{"compound": "CrAgAl2", "space_group": "P-3m1", "method": "r²SCAN", "density [g/cm^3]": 5.30, "cohesive energy per atom [eV atom⁻¹]": 3.40, "N(EF) [per eV per atom]": 0.293}